Simulation summary

Within optB86b-vdW, NaHSe (P2₁/m, No. 11) (applied [001]–[010] shear of +1.5%) is found to have a calculated smallest valence-to-conduction band gap at the same k-point of 2.470 eV.